Relaxed structures from a DFT study of Sc on Si's site at the C core of the 30° Shockley partial in SiC (F-43m)

They can include metastable forms and reference structures, such as a clean host or a free molecule. Learned potentials proposed many of the starting structures, and made any amorphous part.

The defect in the dipole's cell (C288ScSi287, charge -1), relaxed in r2SCAN:
576
Lattice="16.4965 -15.1155 0.7512 15.6266 15.1155 -0.6638 0 0 12.3218" pbc="T T T"
C 9.609 7.232 -0.27
Si 20.341 5.346 -0.167
C 20.322 7.222 -0.173
Si 11.405 7.854 -0.187
Si 22.091 7.858 -0.229
C 11.423 9.749 -0.166
C 16.855 2.198 -0.055
Si 13.276 2.829 -0.093
Si 18.618 2.831 -0.08
C 13.227 4.714 -0.142
C 18.573 4.713 -0.124
Si 15.005 5.338 -0.122
C 14.987 7.223 -0.131
Si 16.767 7.848 -0.128
C 16.768 9.729 -0.103
Si 13.219 10.371 -0.105
Si 18.545 10.355 -0.123
C 18.557 12.225 -0.072
Si 11.689 0.308 0.02
C 13.265 12.261 -0.034
Si 15.066 12.897 -0.013
C 10.015 -0.351 0.069
Si 9.986 -2.246 0.201
Si 20.631 -2.187 0.179
C 22.519 -5.329 0.319
Si 8.258 -4.842 0.341
C 8.288 -3.041 0.303
C 24.319 -2.758 0.334
C 6.462 -5.398 0.45
Si 24.314 -4.68 0.389
Si 4.697 -2.255 0.513
C 4.684 -0.433 0.513
Si 26.148 -2.173 0.655
Si 3.066 0.291 0.74
C 31.674 -0.323 0.852
Si 29.926 0.317 0.902
C 3.256 2.197 0.937
C 26.3 -0.286 0.958
Si 5.083 2.835 1.023
C 7.5 -0.591 1.054
Si 26.523 2.893 1.138
C 5.098 4.736 1.064
C 26.546 4.764 1.168
Si 6.91 5.327 1.199
Si 8.71 7.878 1.244
C 8.789 2.157 1.324
C 24.751 2.347 1.257
C 10.531 4.71 1.331
Si 22.996 5.387 1.285
C 22.985 7.252 1.292
Si 10.566 2.815 1.384
Si 21.272 2.846 1.401
C 15.906 4.712 1.427
C 21.237 4.727 1.364
Si 12.316 5.337 1.381
Si 17.679 5.341 1.416
C 12.307 7.229 1.366
C 17.66 7.223 1.408
Si 14.094 7.853 1.406
Si 19.436 7.853 1.379
C 14.105 9.742 1.434
C 19.432 9.732 1.4
Si 15.892 10.369 1.449
C 23.086 -0.309 1.491
Si 9.016 0.265 1.519
C 14.183 2.198 1.471
C 19.516 2.205 1.465
Si 15.952 2.827 1.473
C 15.93 12.257 1.513
Si 17.722 12.891 1.5
C 12.529 -0.321 1.609
C 17.845 -0.317 1.582
Si 14.281 0.312 1.578
Si 19.6 0.321 1.55
Si 24.726 0.528 1.593
C 14.4 -12.902 1.697
Si 16.188 -12.274 1.681
C 16.232 -10.381 1.737
C 14.446 -5.346 1.747
Si 16.219 -4.719 1.736
C 16.173 -2.833 1.684
Si 12.605 -2.206 1.694
Si 17.941 -2.201 1.682
Si 18.022 -9.758 1.753
Si 12.692 -9.737 1.78
C 12.691 -7.857 1.793
C 18.033 -7.864 1.769
Si 14.466 -7.231 1.764
Si 19.82 -7.236 1.805
C 19.81 -5.343 1.782
Si 10.885 -4.731 1.803
Si 21.597 -4.71 1.831
C 10.851 -2.848 1.761
C 21.555 -2.82 1.764
Si 7.383 -2.315 1.77
Si 23.332 -2.157 1.786
C 23.418 -7.876 1.922
Si 9.138 -7.251 1.89
C 9.127 -5.386 1.896
C 25.22 -5.325 1.965
Si 5.577 -4.744 2.008
C 5.587 -2.863 2.036
Si 27.026 -4.724 2.114
C 27.064 -2.832 2.19
Sc 5.861 0.223 2.176
Si 28.883 -2.215 2.266
C 2.188 -0.331 2.288
Si 0.445 0.311 2.332
C 29.025 -0.322 2.42
Si 27.295 0.324 2.507
C 27.377 2.224 2.647
C 6.016 2.343 2.583
Si 25.663 5.384 2.73
Si 7.814 2.79 2.792
Si 23.891 2.947 2.825
C 7.84 4.708 2.776
C 23.878 4.798 2.814
Si 9.617 5.341 2.844
C 9.617 7.246 2.811
Si 22.096 7.869 2.847
C 22.164 2.224 2.941
C 13.222 4.709 2.939
Si 20.344 5.35 2.912
C 14.988 7.223 2.949
C 20.325 7.229 2.907
Si 11.408 7.863 2.893
C 11.423 9.757 2.916
Si 22.223 0.333 3.041
C 11.483 2.189 2.966
C 16.858 2.199 3.024
Si 13.265 2.821 2.99
Si 18.619 2.832 3
C 18.576 4.715 2.956
Si 15.003 5.336 2.96
Si 16.769 7.851 2.953
C 16.774 9.736 2.979
Si 13.217 10.375 2.977
Si 18.555 10.365 2.959
C 18.584 12.246 3.016
C 15.193 -0.319 3.123
C 20.486 -0.309 3.118
Si 11.576 0.307 3.119
Si 16.945 0.313 3.107
C 13.257 12.265 3.051
Si 15.057 12.899 3.069
C 17.06 -12.905 3.21
Si 18.865 -12.284 3.231
C 13.51 -2.839 3.234
C 18.854 -2.83 3.248
Si 15.27 -2.205 3.21
C 9.78 -0.337 3.194
Si 13.53 -12.266 3.256
C 13.568 -10.376 3.304
C 18.909 -10.384 3.293
Si 15.349 -9.75 3.284
C 15.356 -7.86 3.301
Si 11.803 -7.234 3.344
Si 17.138 -7.235 3.304
C 11.786 -5.357 3.329
C 17.121 -5.346 3.286
Si 13.551 -4.722 3.286
Si 18.901 -4.718 3.305
Si 9.937 -2.213 3.292
Si 20.628 -2.193 3.264
Si 20.706 -9.757 3.355
C 10.034 -7.869 3.404
C 20.721 -7.856 3.362
Si 22.517 -7.234 3.435
C 22.521 -5.323 3.4
Si 8.217 -4.732 3.436
C 8.177 -2.815 3.421
C 24.33 -2.747 3.411
C 6.456 -5.374 3.528
Si 24.318 -4.674 3.468
Si 4.738 -2.228 3.662
Si 26.178 -2.184 3.733
C 4.793 -0.402 3.927
C 31.648 -0.321 3.938
Si 3.111 0.298 3.862
C 26.417 -0.317 4.049
Si 29.904 0.318 3.992
Si 24.772 0.527 3.957
C 3.256 2.208 4.013
Si 5.081 2.848 4.082
Si 26.538 2.9 4.222
C 5.095 4.748 4.168
C 26.553 4.768 4.248
C 24.781 2.341 4.342
Si 6.907 5.333 4.274
Si 8.71 7.88 4.323
C 8.751 2.141 4.423
C 10.522 4.7 4.414
C 21.235 4.728 4.444
Si 22.994 5.39 4.371
C 12.304 7.225 4.446
C 22.984 7.255 4.37
C 14.184 2.196 4.548
C 19.513 2.206 4.545
Si 10.549 2.801 4.472
Si 21.268 2.847 4.484
C 15.905 4.71 4.507
Si 12.312 5.332 4.464
Si 17.679 5.339 4.496
C 17.658 7.221 4.489
Si 19.433 7.849 4.46
Si 14.093 7.851 4.487
C 14.105 9.741 4.514
C 19.428 9.724 4.484
Si 15.892 10.37 4.529
C 23.195 -0.272 4.597
Si 14.281 0.31 4.637
Si 19.589 0.321 4.64
Si 15.953 2.826 4.551
C 15.927 12.258 4.591
Si 17.712 12.902 4.577
C 12.53 -0.327 4.654
C 17.838 -0.317 4.665
C 14.392 -12.901 4.778
Si 16.181 -12.271 4.76
C 16.229 -10.379 4.817
Si 18.02 -9.753 4.832
C 18.033 -7.859 4.85
Si 14.467 -7.231 4.845
C 14.447 -5.347 4.829
Si 16.22 -4.719 4.818
C 10.855 -2.857 4.816
C 16.172 -2.834 4.766
C 21.573 -2.806 4.844
Si 12.607 -2.211 4.76
Si 17.939 -2.202 4.764
Si 8.916 0.271 4.806
Si 12.696 -9.735 4.86
C 12.694 -7.855 4.874
Si 9.137 -7.25 4.949
Si 19.822 -7.231 4.888
C 9.127 -5.385 4.939
C 19.814 -5.337 4.864
Si 10.888 -4.736 4.869
Si 21.604 -4.701 4.912
Si 23.362 -2.139 4.874
C 23.418 -7.871 5.004
C 25.219 -5.323 5.047
Si 5.576 -4.774 5.1
Si 7.328 -2.296 5.082
Si 27.024 -4.724 5.2
C 5.579 -2.92 5.157
C 27.059 -2.832 5.285
Si 28.876 -2.208 5.355
C 2.149 -0.319 5.364
Si 0.424 0.319 5.407
Si 5.672 0.284 5.411
C 29.001 -0.314 5.524
Si 27.248 0.336 5.607
C 5.947 2.182 5.638
C 7.321 -0.486 5.67
C 27.376 2.229 5.733
Si 25.658 5.385 5.807
Si 7.789 2.759 5.88
Si 23.896 2.905 5.893
C 7.806 4.677 5.856
C 23.882 4.775 5.887
Si 9.603 5.323 5.925
C 9.608 7.233 5.891
Si 22.095 7.855 5.93
C 11.501 2.187 6.043
C 22.16 2.225 6.016
C 13.225 4.712 6.02
C 18.573 4.713 6.037
Si 15.005 5.338 6.04
Si 20.342 5.346 5.993
C 14.988 7.224 6.03
C 20.323 7.222 5.988
Si 11.404 7.854 5.974
Si 16.768 7.851 6.034
C 11.422 9.749 5.995
Si 18.55 10.364 6.038
Si 22.257 0.344 6.103
C 16.855 2.197 6.105
Si 13.272 2.825 6.068
Si 18.618 2.831 6.08
C 16.771 9.736 6.059
Si 13.218 10.371 6.056
C 18.566 12.248 6.094
C 13.262 12.261 6.129
C 15.176 -0.319 6.203
C 20.502 -0.303 6.181
Si 11.663 0.301 6.188
Si 16.936 0.312 6.188
Si 15.061 12.899 6.15
C 17.053 -12.899 6.289
Si 13.527 -12.267 6.34
Si 18.858 -12.273 6.304
C 13.502 -2.837 6.314
C 18.857 -2.828 6.326
Si 15.265 -2.205 6.29
Si 20.631 -2.186 6.34
C 9.969 -0.363 6.254
C 13.568 -10.377 6.386
C 18.904 -10.378 6.374
Si 15.349 -9.75 6.366
Si 20.7 -9.75 6.437
C 15.357 -7.861 6.382
C 20.718 -7.853 6.449
Si 11.8 -7.233 6.423
Si 17.138 -7.235 6.386
C 11.779 -5.354 6.409
C 17.123 -5.346 6.367
Si 13.548 -4.721 6.366
Si 18.903 -4.716 6.386
Si 9.986 -2.253 6.369
C 10.026 -7.859 6.481
Si 22.515 -7.235 6.517
C 22.519 -5.326 6.483
Si 8.254 -4.819 6.511
C 8.275 -2.998 6.496
C 24.32 -2.757 6.496
C 6.467 -5.402 6.61
Si 24.314 -4.678 6.551
Si 4.706 -2.231 6.713
Si 26.147 -2.173 6.816
C 4.725 -0.338 6.877
Si 3.036 0.316 6.929
C 31.661 -0.321 7.024
C 26.299 -0.285 7.118
Si 29.917 0.318 7.069
C 3.231 2.212 7.095
Si 5.056 2.822 7.161
C 5.096 4.719 7.238
Si 26.523 2.892 7.298
C 26.546 4.762 7.327
C 7.367 -0.506 7.419
C 24.751 2.346 7.418
Si 6.902 5.32 7.359
Si 22.997 5.383 7.445
Si 8.707 7.873 7.405
C 8.786 2.145 7.481
Si 10.564 2.808 7.545
C 10.526 4.702 7.491
C 21.237 4.725 7.525
Si 12.313 5.334 7.543
C 12.304 7.226 7.527
C 22.987 7.246 7.451
Si 19.434 7.849 7.539
C 14.183 2.196 7.631
C 19.516 2.205 7.625
Si 15.952 2.826 7.633
Si 21.272 2.845 7.561
C 15.905 4.711 7.588
Si 17.679 5.34 7.577
C 17.659 7.222 7.569
Si 14.092 7.852 7.567
C 14.105 9.742 7.595
C 19.432 9.728 7.559
Si 15.892 10.37 7.611
C 17.846 -0.317 7.741
C 23.085 -0.309 7.652
Si 9.001 0.265 7.714
Si 14.282 0.31 7.734
Si 19.6 0.321 7.71
C 15.929 12.259 7.675
Si 17.719 12.896 7.664
Si 16.182 -12.271 7.844
C 16.174 -2.834 7.843
Si 17.942 -2.201 7.842
C 12.53 -0.326 7.763
Si 24.725 0.528 7.754
C 14.396 -12.901 7.861
C 16.229 -10.379 7.9
Si 18.018 -9.755 7.916
Si 12.692 -9.738 7.94
C 18.031 -7.861 7.933
Si 14.466 -7.232 7.924
C 14.447 -5.348 7.907
C 19.809 -5.341 7.947
Si 16.22 -4.719 7.897
C 10.861 -2.858 7.918
C 21.555 -2.82 7.926
Si 12.611 -2.211 7.852
Si 23.332 -2.158 7.947
C 12.692 -7.858 7.952
Si 9.14 -7.256 8.046
Si 19.818 -7.233 7.972
C 9.132 -5.392 8.049
Si 10.891 -4.739 7.961
Si 21.596 -4.709 7.993
Si 7.36 -2.313 7.981
C 23.414 -7.882 8.085
C 25.218 -5.329 8.127
Si 5.58 -4.769 8.165
C 5.592 -2.903 8.193
Si 27.024 -4.726 8.275
Si 5.795 0.269 8.295
C 27.061 -2.833 8.352
Si 28.879 -2.216 8.428
C 2.176 -0.327 8.459
Si 0.433 0.314 8.502
C 29.017 -0.322 8.584
Si 27.29 0.324 8.669
C 5.992 2.152 8.69
C 27.375 2.224 8.81
Si 7.819 2.741 8.949
C 7.814 4.665 8.934
Si 25.663 5.38 8.889
Si 23.89 2.946 8.986
C 23.878 4.796 8.975
Si 9.606 5.319 9.005
C 9.608 7.229 8.971
Si 22.098 7.859 9.007
C 11.488 2.183 9.125
C 22.163 2.223 9.102
C 13.221 4.708 9.1
C 18.576 4.714 9.116
Si 15.003 5.336 9.12
Si 20.344 5.347 9.073
C 14.988 7.224 9.11
C 20.325 7.225 9.067
Si 11.402 7.854 9.054
Si 16.77 7.852 9.114
C 16.777 9.739 9.139
C 11.418 9.751 9.076
Si 13.215 10.371 9.138
Si 18.561 10.367 9.119
Si 22.222 0.332 9.202
C 16.858 2.198 9.184
Si 13.268 2.819 9.15
Si 18.62 2.832 9.16
C 13.254 12.263 9.211
C 18.6 12.255 9.171
Si 15.053 12.898 9.23
C 9.814 -0.351 9.341
C 15.197 -0.32 9.28
C 20.485 -0.309 9.279
Si 11.595 0.299 9.277
Si 16.947 0.313 9.266
C 17.055 -12.904 9.374
Si 13.527 -12.265 9.419
Si 18.857 -12.28 9.393
Si 15.346 -9.749 9.447
C 17.119 -5.345 9.449
Si 13.553 -4.723 9.446
C 13.514 -2.841 9.394
C 18.852 -2.829 9.409
Si 9.951 -2.228 9.449
Si 15.273 -2.205 9.37
Si 20.627 -2.192 9.426
C 13.566 -10.375 9.467
C 18.904 -10.385 9.459
Si 20.703 -9.768 9.518
C 15.354 -7.86 9.464
C 20.72 -7.865 9.526
Si 11.804 -7.238 9.504
Si 17.135 -7.234 9.467
C 11.789 -5.361 9.489
Si 18.9 -4.716 9.467
C 10.036 -7.876 9.56
Si 22.515 -7.24 9.598
C 22.52 -5.328 9.562
Si 8.226 -4.755 9.591
Si 24.316 -4.678 9.63
C 8.196 -2.85 9.571
C 24.328 -2.749 9.573
C 6.462 -5.391 9.684
Si 4.773 -2.248 9.781
Si 26.176 -2.186 9.895
C 4.953 -0.356 9.869
Si 3.149 0.292 9.987
C 31.638 -0.323 10.098
Si 24.77 0.527 10.119
C 26.414 -0.318 10.212
Si 29.897 0.318 10.154
C 3.264 2.191 10.167
Si 5.082 2.791 10.243
C 5.107 4.701 10.311
Si 26.537 2.9 10.385
C 26.551 4.768 10.411
Si 6.908 5.313 10.437
C 24.78 2.341 10.504
Si 22.993 5.388 10.533
C 22.984 7.251 10.533
Si 8.707 7.872 10.485
C 8.761 2.124 10.575
Si 10.555 2.795 10.631
Si 21.268 2.846 10.645
C 10.52 4.694 10.573
C 21.235 4.727 10.606
Si 12.311 5.33 10.624
C 12.303 7.223 10.607
C 17.658 7.219 10.649
Si 14.092 7.85 10.647
Si 19.433 7.846 10.619
C 19.429 9.72 10.642
C 14.188 2.197 10.709
C 19.512 2.205 10.706
Si 15.955 2.826 10.712
C 15.906 4.711 10.667
Si 17.679 5.339 10.657
C 14.104 9.739 10.673
Si 15.892 10.368 10.689
C 15.929 12.256 10.747
Si 17.719 12.895 10.734
C 12.55 -0.327 10.809
C 17.837 -0.316 10.827
C 23.194 -0.273 10.758
Si 14.292 0.31 10.796
Si 19.588 0.321 10.801
C 14.391 -12.901 10.941
Si 16.181 -12.271 10.925
C 16.171 -2.833 10.928
Si 12.612 -2.211 10.92
Si 17.938 -2.201 10.926
Si 8.959 0.246 10.935
C 16.227 -10.379 10.979
Si 18.018 -9.755 10.996
Si 12.694 -9.734 11.023
C 12.692 -7.855 11.037
C 18.031 -7.861 11.012
Si 14.466 -7.23 11.008
Si 19.82 -7.233 11.049
C 14.446 -5.346 10.992
C 19.813 -5.338 11.024
Si 10.89 -4.741 11.03
Si 16.219 -4.718 10.98
C 10.863 -2.862 10.975
C 21.571 -2.807 11.005
Si 23.361 -2.14 11.035
Si 9.141 -7.262 11.107
C 9.135 -5.405 11.093
Si 21.602 -4.703 11.073
C 23.416 -7.886 11.164
C 25.217 -5.329 11.208
Si 7.356 -2.337 11.206
Si 5.579 -4.783 11.25
C 5.59 -2.932 11.289
Si 27.022 -4.727 11.361
C 27.057 -2.834 11.445
Si 28.874 -2.21 11.516
C 2.17 -0.325 11.485
Si 5.747 0.239 11.524
Si 0.437 0.315 11.55
C 7.403 -0.538 11.748
C 28.999 -0.316 11.686
Si 27.247 0.336 11.769
C 5.973 2.15 11.804
C 27.376 2.229 11.895
Si 7.806 2.748 12.042
C 7.811 4.671 12.016
Si 25.658 5.385 11.971
Si 23.896 2.905 12.056
C 23.881 4.776 12.051
Si 9.605 5.322 12.087
C 11.508 2.194 12.204
C 22.16 2.225 12.177
C 20.501 -0.303 12.343
Si 22.256 0.344 12.265
C 17.063 -12.904 12.447
C 15.178 -0.318 12.367
Si 16.936 0.313 12.351
Si 13.527 -12.267 12.502
Si 18.872 -12.288 12.47
C 13.567 -10.376 12.548
C 18.909 -10.389 12.532
Si 15.348 -9.75 12.529
C 15.356 -7.861 12.544
Si 17.137 -7.235 12.547
C 17.122 -5.346 12.528
Si 13.546 -4.719 12.529
Si 18.902 -4.716 12.546
C 13.501 -2.834 12.478
C 18.856 -2.828 12.487
Si 15.264 -2.203 12.453
Si 20.706 -9.764 12.589
C 10.026 -7.859 12.646
C 20.72 -7.862 12.599
Si 11.798 -7.231 12.587
C 11.777 -5.351 12.573
Si 22.516 -7.239 12.676
